Simulation summary

Q: What does HSE06 hybrid DFT give for an O vacancy near the interface of amorphous Al2O3 on β-Ga2O3(-201) (0.8 Å into the β-Ga2O3 from interface 2, at a site bonded to 3 Ga) (remark: one site in one model; a metastable level; includes a wider rearrangement of the stack; this method missed its lab check)?
A: The transition level above valence band of β-Ga2O3 (+2/+1) is 3.68 eV, the transition level below conduction band of β-Ga2O3 (+2/+1) is 0.52 eV, the transition level above valence band of amorphous Al2O3 (+2/+1) is 2.97 eV and the transition level below conduction band of amorphous Al2O3 (+2/+1) is 2.47 eV.

Q: What does HISS give for an O vacancy defect near the interface of an amorphous SiO2 film with a β-Ga2O3(-201) substrate (1.4 Å into the amorphous SiO2 from interface 1, at a site bonded to 2 Si) (remark: one site in one model; a metastable level in HSE06; not converged with the cell's size; the same calculation in HSE06 missed its lab check)?
A: The transition level above valence band of β-Ga2O3 (+2/+1) is 4.81 eV.